Calculated properties

Calculations on Ti6Nb3Fe2Co (Cmmm) with PBEsol yield a Ti2NbCo–Ti2NbFe mixing energy (P4/mmm endmembers as reference) of 4.652 meV per atom, a Poisson's ratio νH in the Hill approximation of 0.366, a longitudinal wave speed cL in a polycrystal of 5.739 km s⁻¹, a speed of sound (shear waves, polycrystal) of 2.635 km s⁻¹ and a ΘD (elastic) of 360.6 K.